Calculated properties

compound & symmetry & system & theory & remark & nearest-neighbour S–O distance, charge state +6 [Å] & displacement of S from the lattice site in charge state +6 [Å] \\
\hline
polar orthorhombic HfO$_{2}$ & Pca2$_{1}$ & S substitutional on O, substitutional site 4a, first coordination shell 3 × Hf and 1 × O, average site-to-neighbour distance 2.21 Å & HSE06 hybrid DFT & this charge state isn't settled & 1.55 & 1.43 \\